First-principles data

We ran DFT-r2SCAN on the (109) face of intermetallic Nb$_{4}$W$_{5}$ (I4/mmm) and found that its surface energy σ is 2.98 J/m2.
When beryllium rhenium oxide (BeRe$_{2}$O$_{8}$) (P$\bar{3}$m1) is calculated with DFT-r2SCAN, the magnetic moment is 0.00 μB per atom.